First-principles data

cubic Li2MgF4 (Fd-3m) / r²SCAN / net magnetization 0.0 μ_B/atom
orthorhombic RhIr2Sn3 (Amm2) / r²SCAN / net magnetization 0.0 μ_B/atom
rhombohedral Re7Tc2 (R-3m) / r²SCAN / net magnetization 0.0 μ_B/atom
cubic NaSrAu2 (Fm-3m) / GGA-PBEsol / net magnetization 0.0 μ_B/atom
Hg3SnF6 (C2/m) / r²SCAN / net magnetization 0.0 μ_B/atom
ThCu2Sn2 (P4/nmm) / r²SCAN / net magnetization 0.0 μ_B/atom
cubic MgTiIr2 (Fm-3m) / r²SCAN / net magnetization 0.0 μ_B/atom
Ag2Te3 (C2/c) / r²SCAN+rVV10 / net magnetization 0.0 μ_B/atom
orthorhombic Na3AlP2 (Ibam) / r²SCAN+rVV10 / net magnetization 0.0 μ_B/atom
BaSnN2 (P63/mmc) / r²SCAN / net magnetization 0.0 μ_B/atom
monoclinic KI3Cl2 (P2_1/m) / r²SCAN / net magnetization 0.0 μ_B/atom
CsAgH2 (P4/mmm) / r²SCAN+rVV10 / net magnetization 0.0 μ_B/atom
zircon-type NbBO4 / r²SCAN+rVV10 / net magnetization 0.0 μ_B/atom
monoclinic potassium hexafluorohafnate (K2HfF6) (C2/c) / r²SCAN / net magnetization 0.0 μ_B/atom
Heusler Ru2TaGa / r²SCAN+rVV10 / net magnetization 0.0 μ_B/atom
hexagonal YbNiZn (P-62m) / GGA-PBE / net magnetization 0.0 μ_B/atom